First-principles data

Crystal & Symmetry & Method & Result \\
\hline
Li2Zr2Ni2GaAl & P-4m2 & r2SCAN meta-GGA & electric field gradient (EFG) V$_{zz}$ at aluminum nuclei -0.102 ×10²¹ V/m²; Al quadrupolar asymmetry parameter η$_{Q}$ 0.00; magnitude of C$_{Q}$(Al) 0.363 MHz; highest-frequency Al NQR line 0.109 MHz \\
La3ZnSn3 & C2/m & r2SCAN meta-GGA & electric field gradient (EFG) V$_{zz}$ at zinc nuclei 1.22 ×10²¹ V/m²; Zn quadrupolar asymmetry parameter η$_{Q}$ 0.76; magnitude of C$_{Q}$(Zn) 3.61 MHz; highest-frequency Zn NQR line 0.992 MHz \\
Ta7W & R-3m & r2SCAN meta-GGA & electric field gradient (EFG) V$_{zz}$ at tungsten nuclei -2.84 ×10²¹ V/m²; W quadrupolar asymmetry parameter η$_{Q}$ 0.00 \\
Sc$_{2}$MnInC & P4/mmm, No. 123 & r2SCAN meta-GGA & electric field gradient (EFG) V$_{zz}$ at carbon nuclei 0.32 ×10²¹ V/m²; C quadrupolar asymmetry parameter η$_{Q}$ 0.00 \\
SrNiSn & C2/m & r2SCAN meta-GGA & electric field gradient (EFG) V$_{zz}$ at strontium nuclei -3.67 ×10²¹ V/m²; Sr quadrupolar asymmetry parameter η$_{Q}$ 0.09; magnitude of C$_{Q}$(Sr) 27.0 MHz; highest-frequency Sr NQR line 4.50 MHz; electric field gradient (EFG) V$_{zz}$ at nickel nuclei -3.10 ×10²¹ V/m²; Ni quadrupolar asymmetry parameter η$_{Q}$ 0.85 \\
KNpS$_{3}$ & Pm$\bar{3}$m, No. 221 & r2SCAN+rVV10 & electric field gradient (EFG) V$_{zz}$ at potassium nuclei -0.01 ×10²¹ V/m²; electric field gradient (EFG) V$_{zz}$ at sulfur nuclei 0.48 ×10²¹ V/m²; S quadrupolar asymmetry parameter η$_{Q}$ 0.82; magnitude of C$_{Q}$(S) 0.810 MHz; highest-frequency S NQR line 0.449 MHz \\
KBiMgF$_{6}$ & P$\bar{3}$1c, No. 163 & r2SCAN meta-GGA & electric field gradient (EFG) V$_{zz}$ at potassium nuclei -0.022 ×10²¹ V/m²; K quadrupolar asymmetry parameter η$_{Q}$ 0.00; magnitude of C$_{Q}$(K) 0.032 MHz; highest-frequency K NQR line 0.016 MHz; electric field gradient (EFG) V$_{zz}$ at bismuth nuclei 17.3 ×10²¹ V/m²; Bi quadrupolar asymmetry parameter η$_{Q}$ 0.00 \\
Gd3Pt2Tl3 & P-62m & r2SCAN meta-GGA & electric field gradient (EFG) V$_{zz}$ at gadolinium nuclei 12.7 ×10²¹ V/m²; Gd quadrupolar asymmetry parameter η$_{Q}$ 0.53; magnitude of C$_{Q}$(Gd) 390 MHz; highest-frequency Gd NQR line 204 MHz; electric field gradient (EFG) V$_{zz}$ at thallium nuclei -24.1 ×10²¹ V/m²; Tl quadrupolar asymmetry parameter η$_{Q}$ 0.16 \\